Computed values

With DFT-PBEsol, we obtain for MnAuNiIn (No. 131) a volume of 15.3 Å³ per atom.

Calculations on PdIn (Pm-3m) with DFT (r2SCAN) yield a density of states within about 0.2 eV of the Fermi level of 0.315 states/eV per atom, a mean Fermi velocity of 11.04 10⁵ m/s, a shear modulus (Hill average) of 33.62 GPa, a Young's modulus (Hill average) of 93.03 GPa, an elastic constant C11 of 153.8 GPa and an elastic constant C12 of 122.6 GPa.

With PET-MAD-S 1.6 (machine-learned potential), we obtain for Zn<sub>2</sub>PH (No. 187) (at 2 GPa) a volume of 15.6 Å³ per atom.

With DFT-PBE, we obtain for Ba<sub>2</sub>ZrTiO<sub>6</sub> (No. 123) ((001) in-plane biaxial strain of +0.75%) a lattice constant a of 5.861 Å, a lattice constant c of 4.131 Å, a density of 5.965 g/cm³, a mean distance to the nearest neighbour of 2.209 Å, a shortest distance from Ba to its first shell of neighbours of 2.926 Å and a longest distance from Ba to its first shell of neighbours of 2.930 Å.

Calculations on rock salt zirconium nitride with DFT-PBE yield a density of states within about 0.2 eV of the Fermi level of 0.339 states/eV per atom.

Calculations on zinc-blende InAs (F-43m) (+1% biaxial strain in the (001) plane) with PET-OMat-S (machine-learned potential) yield a lowest optical phonon at the zone centre (negative if imaginary) of 195.6 cm⁻¹.

With r2SCAN+rVV10, we obtain for Ta<sub>2</sub>NbC<sub>3</sub> (No. 187) a calculated band gap of 0.00 eV.

Calculations on TaNbS5 (P1) with MACE-MPA-0+D3(BJ) (machine-learned potential) yield a lowest optical phonon at the zone centre (negative if imaginary) of 47.08 cm⁻¹.

Experiment gives CdSe (F-43m) a band gap of 1.7 eV (sphalerite, 300 K, direct). With GW (G₀W₀@PBE), we obtain for zinc blende cadmium selenide (No. 216) a calculated smallest direct gap of 1.351 eV.

Calculations on L12 Ni<sub>3</sub>Fe ((001) in-plane biaxial strain of +3%) with DFT-PBEsol yield a density of 8.878 g/cm³, a mean distance to the nearest neighbour of 2.460 Å, a shortest distance from Ni to its first shell of neighbours of 2.460 Å, a longest distance from Ni to its first shell of neighbours of 2.539 Å and a strain normal to the (001) plane of -3.528 %.

With PBE+D3(BJ), we obtain for ReWMo2S8 (P-6m2) a volume of 17.1 Å³ per atom.

With DFT-PBE, we obtain for Ta3AlC2 (P63/mmc) (-1.2% biaxial strain in the (10-10) plane) a density of states within about 0.4 eV of the Fermi level of 0.203 states/eV per atom, an energy relative to the unstrained cell of 5.650 meV/atom and a mean in-plane stress, positive in tension of -5.817 GPa.